Computed values

- non-crystalline SiC hydrogenated to 42 at.% H (cell formula Si40C44H60), one HF molecule, at one cell's lowest site, centred 2.49 Å from the nearest atom of the undisturbed glass, closest contact H to H 1.59 Å: rev-vdW-DF2 on r2SCAN+rVV10 geometries (remark: not checked against measurements; the glass is a bond-switching model) incorporation energy relative to the isolated gas species (negative if bound) -0.40 eV
- clean RuAl(110) surface, O atom (in C2CoNO3; bonded to C, and to Ru of the surface) of reacted Co(CO)3(NO) (split into C2CoNO3 (on Al and Ru) and CO (on Ru)), coverage 1.00 per nm²: r2SCAN ΔSCF on r2SCAN+rVV10 geometries (remark: its lab check passed, but had no case like this; other products may be lower) O 1s XPS peak position on a Fermi-referenced binding-energy scale calibrated with one measured line 530.87 eV
- gaseous Ir(OMe)2, name: dimethoxoiridium: binary-encounter-Bethe (BEB) theory on Hartree-Fock orbitals with an ωB97M-V threshold (remark: not checked against measurements; Hartree-Fock's electronic state may differ from DFT's; a ground state's spin is unsure) k_ion (Maxwellian electrons, kBT = 2 eV) 3.9e-16 m³/s, k_ion (Maxwellian electrons, kBT = 3 eV) 2.8e-15 m³/s, k_ion (Maxwellian electrons, kBT = 5 eV) 1.7e-14 m³/s, k_ion (Maxwellian electrons, kBT = 10 eV) 9.1e-14 m³/s
- β-Si3N4(10-10) with 4.5 NH2 and 4.5 NH per nm², reaction NH2* + H2S → SH* + NH3 (surface group's replacement), 1.32 nm² cell: transition-state theory on HSE06-D3(BJ)//r2SCAN+rVV10 (remark: not checked against measurements) log10 of the number of barrier crossings per second per free site from the gas at 1 Torr, 100 °C -6.1, log10 of the number of barrier crossings per second per free site from the gas at 1 Torr, 200 °C -4.5, log10 of the number of barrier crossings per second per free site from the gas at 1 Torr, 300 °C -3.4, log10 of the number of barrier crossings per second per free site from the gas at 1 Torr, 400 °C -2.7, log10 of the rate constant in s⁻¹ from an intermediate at 100 °C -2.0, log10 of the rate constant in s⁻¹ from an intermediate at 200 °C 1.0